DFT results

crystal & space group & method & shear modulus μ [GPa] & Young's modulus of elasticity [GPa] \\
\hline
vanadium difluoride & I4/m & r²SCAN+U & 12 & 33 \\
Cu2HgSiTe3S & Cm & r²SCAN+rVV10 & 24 & 64 \\
TaWSi & Fmmm & r²SCAN & 124 & 322 \\
K9BaO(CN2)4F & P2 & r²SCAN & 14 & 37 \\